Computed values

crystal & space group & system & functional & remark & result \\
\hline
Al8SbAs7 & F-43m & H on As's site, an ordered alloy, on the 24g site with 4 Al neighbours at a mean 2.47 Å & HSE06 & - & highest stable charge 2 e \\
α-cristobalite SiO2(101) with 4.9 single silanols per nm² & - & band of the O-H stretch of hydrogen-bonded OH bonded to Ge (mixed with the O-H stretch of hydrogen-bonded OH bonded to Si; the lower in wavenumber of 2 such; one mode per cell) at the reacting site before the step Ge-O-H* + HfCl4 → Ge-O-HfCl3* + HCl (earlier: GeCl4 binds at O-H and loses Cl as HCl, then H2O replaces the grafted group's Cl with OH, releasing HCl (three times)), 1.6 nm² cell & r2SCAN+rVV10 & not checked against measurements & infrared intensity (per cell, field normal to the surface) 11 km/mol \\